At the LDA level, ordered AlSe0.5S0.5 in #160 shows a hole effective mass mh* harmonically averaged over directions of 0.479 m0.
According to r2SCAN, ordered Sn0.75Si0.25O2 in #65 has a hole effective mass mh* harmonically averaged over directions of 1.545 m0.
At the r2SCAN level, Cs2PtI6 in Fm-3m (on the lattice of Rb2PtI6) (remark: doubtful) shows a hole effective mass mh* harmonically averaged over directions of 0.822 m0.
At the r2SCAN level, GeLi2O3 in #36 (remark: doubtful) shows a hole effective mass mh* harmonically averaged over directions of 2.758 m0.
According to PBE, ordered Cd0.5Zn0.5S in #160 (+3.38% shear, axes [11-20] and [1-100]) has a hole effective mass mh* harmonically averaged over directions of 0.362 m0, an E_strained − E_unstrained of 2.096 meV/atom and a stress in shear of 0.866 GPa.
At the PBE+D3(BJ) level, a sheet of AlCuI4 (remark: doubtful) shows a hole effective mass mh* harmonically averaged over directions of 0.827 m0.
At the PBEsol level, Cl6Cs2InLi in #166 (biaxially strained by +0.8% in the (0001) plane) shows a hole effective mass mh* harmonically averaged over directions of 1.616 m0, an E_strained − E_unstrained of 0.305 meV/atom and an average in-plane normal stress (+ tensile, − compressive) of 0.307 GPa.
At the PBE level, CaO3Zr in #8 (biaxially strained by -0.8% in the (010) plane) (remark: doubtful) shows a hole effective mass mh* harmonically averaged over directions of 2.557 m0.
At the PW91 level, Ge2O8SiSn in #44 shows a hole effective mass mh* harmonically averaged over directions of 1.382 m0.
According to PBE+D3(BJ), Bi5SbSe4Te5 in #8 (biaxially strained by -1.2% in the (001) plane) (remark: doubtful: the gap is so narrow that the bands may be inverted) has a hole effective mass mh* harmonically averaged over directions of 0.192 m0.
At the revTPSS level, BaO6SnSrTi in #99 (remark: doubtful) shows a hole effective mass mh* harmonically averaged over directions of 1.221 m0.
According to PBE+D4, CdHg2Te3 in #5 (uniaxial [100] strain of +1.5%) has a hole effective mass mh* harmonically averaged over directions of 0.569 m0.
According to r2SCAN, Cu3NbSSe3 in #160 (biaxially strained by +1% in the (11-20) plane) has a hole effective mass mh* harmonically averaged over directions of 0.652 m0, an E_strained − E_unstrained of 1.079 meV/atom and an average in-plane normal stress (+ tensile, − compressive) of 0.770 GPa.
According to PBE, LuO8ScTa2 in #3 (+3% strain along [001], no Poisson relaxation) has a hole effective mass mh* harmonically averaged over directions of 2.485 m0, an E_strained − E_unstrained of 9.013 meV/atom and a uniaxial stress σ (positive in tension) of 8.101 GPa.
At the r2SCAN level, AgInS2 in I4/mcm (remark: doubtful) shows a hole effective mass mh* harmonically averaged over directions of 2.116 m0.
At the PBE level, NaHZnP2O7 in P-1 (+1.5% uniaxial strain along [100]) (remark: doubtful) shows a hole effective mass mh* harmonically averaged over directions of 4.301 m0.
At the PBE+D3(BJ) level, ordered In0.5Al0.5N in #31 (biaxially strained by +3% in the (001) plane, cell otherwise fixed) shows a hole effective mass mh* harmonically averaged over directions of 0.375 m0.
According to PBE, Mg3P2 in #164 has a hole effective mass mh* harmonically averaged over directions of 0.304 m0, a Hill-averaged shear modulus GH of 28.37 GPa, a VRH-averaged elastic modulus E of 73.51 GPa, an elastic stiffness coefficient c11 of 111.7 GPa and an elastic stiffness coefficient c12 of 49.22 GPa.
According to GFN1-xTB (tight binding), a sheet of PtS2 (remark: doubtful) has a hole effective mass mh* harmonically averaged over directions of 1.486 m0.
At the PBEsol level, a sheet of ordered W0.5Mo0.5O3 (uniaxially strained in-plane by +2%, normal to a shortest lattice vector) shows a hole effective mass mh* harmonically averaged over directions of 1.265 m0.
According to GFN1-xTB (tight binding), a sheet of S2W (under an in-plane biaxial strain of -1%) has a hole effective mass mh* harmonically averaged over directions of 0.680 m0, an E_strained − E_unstrained of 2.647 meV/atom and a mean in-plane stress (σxx + σyy)/2 (negative in compression) of -1.456 N/m.
At the LDA level, ordered Sn0.5Ge0.5S2 in #164 shows a hole effective mass mh* harmonically averaged over directions of 0.520 m0, a Hill-averaged shear modulus GH of 26.46 GPa, a VRH-averaged elastic modulus E of 66.19 GPa, an elastic stiffness coefficient c11 of 149.9 GPa and an elastic stiffness coefficient c12 of 44.82 GPa.
According to PBEsol, Na2O3Si in #36 (biaxially strained by +1% in the (010) plane) (remark: doubtful) has a hole effective mass mh* harmonically averaged over directions of 3.212 m0.
At the r2SCAN level, AgRb5Te3 in #189 (under 4 GPa pressure) shows a hole effective mass mh* harmonically averaged over directions of 0.921 m0.
At the r2SCAN level, Li5OP in #216 shows a hole effective mass mh* harmonically averaged over directions of 0.443 m0.
At the r2SCAN level, KNbO6SrZr in #129 (biaxially strained by +0.75% in the (001) plane) (remark: doubtful) shows a hole effective mass mh* harmonically averaged over directions of 1.625 m0.
According to PBE, ordered In0.5Al1.5O3 in #6 (remark: doubtful) has a hole effective mass mh* harmonically averaged over directions of 2.619 m0.
At the LDA level, In3N6Sc2Y in #5 shows a hole effective mass mh* harmonically averaged over directions of 0.728 m0.
At the PBE+D3(BJ) level, BiNa2O6Sb in #146 (biaxially strained by +1% in the (0001) plane, cell otherwise fixed) (remark: doubtful) shows a hole effective mass mh* harmonically averaged over directions of 5.593 m0.
At the r2SCAN level, In4SSe2Te in #160 (biaxially strained by -2.25% in the (0001) plane) shows a hole effective mass mh* harmonically averaged over directions of 0.333 m0.
At the r2SCAN level, ordered AlAs0.5Sb0.5 in #160 shows a hole effective mass mh* harmonically averaged over directions of 0.225 m0.
According to r2SCAN, CaO9Sr2Zr3 in #123 (under 4.5 GPa pressure) (remark: doubtful) has a hole effective mass mh* harmonically averaged over directions of 1.273 m0.